Calculated properties

[r²SCAN] tetragonal FeCo4 in No. 87, (210) surface: surface energy γ = 2.66 J/m2